r²SCAN gives YZr2 [Cmcm, orthorhombic] a volume-normalized absorption cross section of a small nanosphere in water (400–700 nm) of 14 μm²/μm³ and a volume-normalized absorption cross section of a small nanosphere in water (700–1350 nm) of 4.3 μm²/μm³.

r²SCAN predicts that GdY15O24 [C2, monoclinic] has a mean atoms-in-molecules (AIM) basin volume for Gd of 15.2 Å³, a mean atoms-in-molecules (AIM) basin volume for Y of 12.9 Å³ and a mean atoms-in-molecules (AIM) basin volume for O of 16.2 Å³.

r²SCAN gives FePdPt4P [P4/mmm, tetragonal] an atomic volume of 15 Å3/atom.

r²SCAN predicts that Bi5Sb2O12 [C2/m, monoclinic] has an ε″ (interband, 3 eV) of 0.57 and an ε″ (interband, 5 eV) of 6.2.

r2SCAN+rVV10 gives Rb2SiTeSe2 [C2/m, monoclinic] an E above hull of 1 meV atom⁻¹, a cohesive energy per atom of 3.43 eV atom⁻¹, a crystallographic density Dx of 3.84 g/cc and a formation energy with SOC of -1.027 eV atom⁻¹.

r2SCAN+rVV10 gives PdSn4Se3 [Pm, monoclinic] a volume-normalized absorption cross section of a small nanosphere in water (400–700 nm) of 9.8 μm²/μm³ and a volume-normalized absorption cross section of a small nanosphere in water (700–1350 nm) of 3.4 μm²/μm³.

r²SCAN gives RbNi(CN)2Cl [I4/mmm, tetragonal] a CBM effective mass of 6.80 m₀.

r²SCAN predicts that TiTaMo [P3m1, trigonal] has a size of the Ta NMR quadrupolar coupling CQ of 437 MHz, a highest-frequency Ta NQR line of 93.6 MHz, a Vzz(Mo) of -1.50 ×10²¹ V/m², an EFG asymmetry parameter η at the Mo site of 0.00, a size of the Mo NMR quadrupolar coupling CQ of 0.796 MHz and a highest-frequency Mo NQR line of 0.239 MHz.

HSE06 gives FeSb3(PO4)4 [Pm, monoclinic] a computed band gap of 1.9 eV.

r2SCAN+rVV10 predicts that Li2SrNpCl8 [P2/m] has a magnitude of the spin contribution to the neptunium magnetic moment in the presence of SOC of 2.70 Bohr magnetons and a total spin moment M_spin with spin–orbit coupling (SOC) of 2.88 μB per formula unit.

r²SCAN gives Rb2HfH6 [Ama2, orthorhombic] an atomic volume of 14 Å3/atom.

r²SCAN gives HfZrGe [P-62m, hexagonal] a C11 of 249 GPa, a C12 of 77.0 GPa, a C13 of 93.0 GPa, a C33 of 194 GPa and a C44 of 95.0 GPa.

r²SCAN predicts that MnPt5Au2 [I4/mmm] has a formation enthalpy of -0.2 eV atom⁻¹.

r²SCAN predicts that Sr3CaNi [P21/m, monoclinic] has a mean atoms-in-molecules (AIM) basin volume for Sr of 38.8 Å³, a mean atoms-in-molecules (AIM) basin volume for Ca of 66.8 Å³ and a mean atoms-in-molecules (AIM) basin volume for Ni of 34.2 Å³.

r²SCAN predicts that Ca2CuGa6 [P-3m1] has a bandwidth of hyperbolic dispersion of 0.00 eV and a mean imaginary dielectric constant ε₂ due to interband transitions at wavelengths of 800 to 2500 nm of 58.

r2SCAN+rVV10 predicts that RbKSiS3 [C2/m, monoclinic] has an E(VB) − E(VB−1) of 0.00 eV.

HSE06 gives V2Se3 [P-1, triclinic] a computed smallest direct gap of 0.91 eV.

r²SCAN predicts that Ca2Cu9Zn3 [C222, orthorhombic] has an atomic volume of 14 Å3/atom.

r²SCAN predicts that Zr6Cu5Ga [Immm, orthorhombic] has a ρ × λ (worst axis) of 22.2 ×10⁻¹⁶ Ω m² and a spin polarization of the current of -32 %.

r²SCAN predicts that MgIn19 [P4/mmm, tetragonal] has a crystallographic density Dx of 7.07 g/cc.

r²SCAN predicts that Fe2PS3 [Pm, monoclinic] has a mean atoms-in-molecules (AIM) basin volume for Fe of 9.3 Å³, a mean atoms-in-molecules (AIM) basin volume for P of 14.9 Å³ and a mean atoms-in-molecules (AIM) basin volume for S of 16.0 Å³.

r²SCAN predicts that ScAgAu2 [Pmmn] has a volume-normalized absorption cross section of a small nanosphere in water (400–700 nm) of 26 μm²/μm³ and a volume-normalized absorption cross section of a small nanosphere in water (700–1350 nm) of 4.8 μm²/μm³.

r²SCAN predicts that D022 MoNi3 has a first-neighbor distance r(Mo–Ni) of 2.51 Å and a NN Ni–Ni separation of 2.51 Å.

r²SCAN predicts that Ba3In2Ga2 [C2/m, monoclinic] has a mean net atomic charge of Ba from Bader analysis of 1.17 e, a mean net atomic charge of In from Bader analysis of -1.00 e and a mean net atomic charge of Ga from Bader analysis of -0.74 e.

r2SCAN+rVV10 predicts that Rb2NpSe3 [C2/m] has a shear modulus of 17.2 GPa, an E of 43.8 GPa, a Poisson ratio (ν) of 0.27, a crystallographic density Dx of 5.41 g/cc, a bulk modulus of 31.7 GPa and a universal anisotropy of 0.91.

r²SCAN gives AuCrS2 [R-3m, rhombohedral] a bulk modulus K of 88 GPa.

r2SCAN shifted to the HSE06 gap gives Tl2MoO2F4 [Ama2, orthorhombic] a photon energy at which the direct absorption coefficient reaches 1 μm⁻¹ of 4.31 eV, a computed absorption onset relative to the band gap of 0.14 eV, a photon energy at which the direct absorption coefficient reaches 10 μm⁻¹ of 4.38 eV, an α at 589 nm (direct transitions only) of 0.00 per μm and an ideal PCE at 0.5 μm absorber thickness (direct transitions only) of 0.0 %.

r²SCAN gives ScNiRhCu [Pmmm] a Vzz(Sc) of 0.98 ×10²¹ V/m², an EFG asymmetry parameter η at the Sc site of 0.09, a size of the Sc NMR quadrupolar coupling CQ of 5.20 MHz, a highest-frequency Sc NQR line of 1.11 MHz, a Vzz(Ni) of -2.40 ×10²¹ V/m² and an EFG asymmetry parameter η at the Ni site of 0.14.

r²SCAN gives YbMg [Pm-3m, cubic] an ε″ (interband, 0.5 eV) of 83, an ε″ (interband, 0.75 eV) of 48, an ε″ (interband, 1 eV) of 30, an ε″ (interband, 1.25 eV) of 17, an ε″ (interband, 1.5 eV) of 12 and an ε″ (interband, 2 eV) of 9.8.

HSE06 predicts that Mo2O4(PO4) [P212121, orthorhombic] has a maximum absolute local magnetic moment on Mo (atomic-sphere integration) of 0.39 Bohr magnetons.

r²SCAN predicts that Pd8CuTe2 [Immm, orthorhombic] has a plasma frequency of 3.67 eV, a square root of the mean-square Fermi velocity of 4.81 ×10⁵ m/s, a ρ·λ of 18.6 ×10⁻¹⁶ Ω m², a ħω_p,min of 3.16 eV, a plasma frequency along the direction where it is highest of 4.35 eV and a ρλ along the most favorable axis of 13.5 ×10⁻¹⁶ Ω m².

r²SCAN gives Au3ZnSb2 [I4/mmm] a spectral reflectance R(λ) at 450 nm of 76 %, a spectral reflectance R(λ) at 550 nm of 77 %, a spectral reflectance R(λ) at 633 nm of 80 % and a spectral reflectance R(λ) at 650 nm of 81 %.